Simulation summary

With TPSSh, we obtain for the neutral point defect Se_{S} (site 2 of 4) in ordered ZnS0.5Se0.5 in No. 8 (supercell of 32 atoms) a calculated maximum bandgap in the neighbourhood of the Fermi energy of 2.530 eV and a calculated ε(lowest unoccupied) − ε(highest occupied) of 2.530 eV.
With v2-sregTM, we obtain for the point defect Ti_{Hf} (next to 9 Hf, 1 Pd and 4 Pt) in Hf4PtPd in No. 123 (6.25% Ti-doped) a near-Fermi-level density of states (DOS, window half-width ≈ 0.4 eV) of 0.623 states/eV per atom.
With HSE06, we obtain for the neutral point defect Cu_{i} in Sc2FeS4 in No. 141 (28-atom supercell, elemental reference states) (remark: doubtful: it includes the strain energy of another functional's geometry) a defect formation enthalpy ΔHf of 1.39 eV.
Calculations on SrBi2O6 in P-31m with DD-RSH-CAM yield a calculated maximum bandgap in the neighbourhood of the Fermi energy of 4.256 eV and a calculated ε(lowest unoccupied) − ε(highest occupied) of 4.256 eV. In experiments on it, the optical gap is 2.0 eV (diffuse reflectance).
With PBEsol, we obtain for In3Ga4Ge2 in No. 189 an incompressibility of 59 GPa.
Calculations on Pb3ZrTiSnO9 in No. 8 with PBE0 (remark: doubtful: it includes the strain energy of another functional's geometry) yield a Pb3Ti2SnO9–Pb3Zr2SnO9 mixing energy (Cm endmembers as reference) of 1.859 meV/atom.
With PET-OMat-S (machine-learned potential), we obtain for CoRu3Cu3 in No. 44 an incompressibility of 187 GPa.
With SevenNet-0 (machine-learned potential), we obtain for Pt8In in No. 139 an incompressibility of 231 GPa.